[HSE06 hybrid DFT] AlBN2 (space group P-6m2): computed Eg (direct) = 3.668 eV